DFT results

When P21/c Hf0.5Zr0.5O2 with S substituting for 1.56% of the anions (fully relaxed, single Hf16Zr16O63S SQS) is calculated with r2SCAN+rVV10, the effective coordination number (ECN) of S is 3.3 and the mean S bond length is 2.469 Å.